First-principles data

Ca3LaPt8 (Cm, monoclinic), strontium at the calcium position (next to 4 Ca and 12 Pt), 1 out of 9 / DFT-HSE06 (remark: doubtful: it includes the strain energy of another functional's geometry) / substitutional energy: 0.28 eV
epsilon-elemental iron, silicon substitutional, 1 out of 36 / PET-OMat-S (machine-learned potential) / substitutional energy: -0.88 eV
beta-zinc molybdenum oxide, silver at the zinc position, 1 out of 4 / AM05 (remark: doubtful: it includes the strain energy of another functional's geometry) / substitutional energy: 3.36 eV
Bi2Ge3O9 (P63/m), W substituting for Bi, 1 in 4 / DFT-HSE06 / substitutional energy: 2.24 eV
O5Sc6 (C2/m, monoclinic), fluorine at the oxygen position (site 3 of 3), 1 out of 15 / DFT-PBEsol / substitutional energy: 2.18 eV
Mg2YAu2 (I4/mmm), Ag substituting for Au, 1 in 10 / DFT-HSE06 / substitutional energy: 1.06 eV
chalcopyrite CuInS2 (I-42d), Ge substituting for Cu, 1 in 8 / DFT-PBEsol / substitutional energy: 2.16 eV
digallium pentatelluride (I4/m, tetragonal), germanium at the tellurium position (4-fold site), 1 out of 20 / MACE-MPA-0 (machine-learned potential) / substitutional energy: 0.38 eV
Ti4TaAl5 (P4/mmm), Ga substituting for Al (site 2 of 3), 1 in 20 / DFT-PBEsol / substitutional energy: -0.08 eV
Al3GaSb4 (I-42m, tetragonal), bismuth at the antimony position, 1 out of 20 / DFT-r2SCAN / substitutional energy: 0.54 eV
B2GaMg2Rh5 (P4/mbm, tetragonal), zinc at the gallium position, 1 out of 4 / DFT-HSE06 / substitutional energy: 0.92 eV
eulytite (bismuth orthosilicate), antimony at the bismuth position, 1 out of 8 / DFT-HSE06 / substitutional energy: 0.01 eV